Computed values

When p-type conduction in Cs3Mg2Cl7 in I4/mmm, tetragonal is calculated with r2SCAN + spin-orbit coupling (remark: The holes are so heavy that they may hop rather than move in bands, which the calculation assumes), the thermopower at 600 K for a doping level of 1e+18 cm⁻³ is 823 μV K⁻¹, the thermopower at 600 K for a doping level of 1e+19 cm⁻³ is 625 μV K⁻¹, the thermopower at 600 K for a doping level of 1e+20 cm⁻³ is 426 μV K⁻¹ and the thermopower at 600 K for a doping level of 1e+21 cm⁻³ is 225 μV K⁻¹.
We ran r2SCAN+U on CaFeF4 in C2/c, monoclinic (remark: without LO-TO splitting) and found that its top zone-centre optical mode is 469 cm^-1.
We ran r2SCAN+U on WMo2O6 in P42/mnm (at 300 K) and found that its lattice thermal conductivity along the a axis within a single 100 nm grain is 13 W/(m K), its κL along b in a single 100 nm grain is 13 W/(m K) and its lattice contribution to the thermal conductivity along c within one grain of size 100 nm is 11 W/(m K).
We ran r2SCAN+rVV10 on ordered ZnSnSb0.5P1.5 in C2, monoclinic (temp. 600 K) and found that its cubic anharmonic force as a percentage of the harmonic force at classical thermal displacements is 25, its percent 4-phonon contribution to τ⁻¹ of heat-carrying phonons is 25 and its percentage contribution of tunneling to thermal conductivity is 1.
When NaCuMnSe2 in P3m1, trigonal is calculated with DFT (r2SCAN), the Na-projected mean phonon frequency is 143 cm^-1, the Cu-projected mean phonon frequency is 93 cm^-1, the Mn-projected mean phonon frequency is 162 cm^-1 and the Se-projected mean phonon frequency is 137 cm^-1.
We ran r2SCAN+rVV10 on GaCrSe3 in Cmc21, orthorhombic (temp. 300 K) and found that its lattice thermal conductivity along the a axis within a single 100 nm grain is 10 W/(m K), its κL along b in a single 100 nm grain is 0.49 W/(m K) and its lattice contribution to the thermal conductivity along c within one grain of size 100 nm is 6.1 W/(m K).
When the C 1s level in boron carbide (B13C2) is calculated with hybrid DFT (HSE06), the XPS binding energy referenced to EF is 280.39 eV.
When Ba2CaBi2 in Cmc21 is calculated with HSE06 + spin-orbit coupling, the ni at 600 K is 3.8e+15 cm⁻³ and the ni at 900 K is 1.8e+17 cm⁻³.
We ran DFT (r2SCAN) on Ba2AlSbO6 in Fm-3m and found that its average total dielectric constant (electronic + ionic) is 16.0, its average polar optical phonon (POP) energy is 72 meV and its average phonon energy is 41 meV.
When Ta3AlC2 in P63/mmc is calculated with DFT (r2SCAN) (remark: may be too low, without LO-TO splitting), the highest lattice vibrational frequency is 703 cm^-1.
When p-type conduction in PbHfS3 in Pnma, orthorhombic is calculated with HSE06 + spin-orbit coupling, the thermopower at 900 K for a doping level of 1e+18 cm⁻³ is 666 μV K⁻¹, the thermopower at 900 K for a doping level of 1e+19 cm⁻³ is 468 μV K⁻¹, the thermopower at 900 K for a doping level of 1e+20 cm⁻³ is 274 μV K⁻¹ and the thermopower at 900 K for a doping level of 1e+21 cm⁻³ is 105 μV K⁻¹.
We ran DFT (r2SCAN) on BaRh2P2 in I4/mmm, tetragonal and found that its plasma energy ħω_p along a is 4.5 eV and its c-axis plasma frequency is 3.7 eV.
When Ba3ZrF10 in Cmcm, orthorhombic is calculated with DFT (r2SCAN) (remark: without LO-TO splitting), the top zone-centre optical mode is 541 cm^-1.
When Ba3GaN3 in P63/m is calculated with DFT (r2SCAN), the atomic volume is 22.9 Å³ per atom.
We ran DFT (r2SCAN) on K3B6O10Br in R3m (at 600 K) and found that its phonon frequency below which 50% of the heat is carried for a grain size of 100 nm is 84 cm^-1 and its phonon frequency below which 90% of the heat is carried for a grain size of 100 nm is 661 cm^-1.
When La6MgGe2Se14 in P3, trigonal is calculated with r2SCAN+rVV10 and r2SCAN, the elastic tensor component C15 is 1.2 GPa.